PBE0-D3(BJ)//ωB97X-D3(BJ) gives the reactant complex of the gas-phase abstraction Cu(P(CH3)3)Cp + H → Cu(P(CH2)(CH3)2)Cp + H2 (doublet state) (remark: not checked against measurements) a ΔH(298 K) relative to separated reactants of -95.7 kJ/mol.

GGA-PBEsol predicts that (Ca, Zr) co-doped layered hexagonal Al0.75Sc0.25N with 8.33% Ca and 8.33% Zr on the cation sites, layers held flat (cell and ions relaxed to zero stress, single Al28Sc12Zr4Ca4N48 SQS cell) (remark: not checked against measurements) has an a-axis lattice parameter of 3.496 Å and a unit-cell parameter c of 4.360 Å.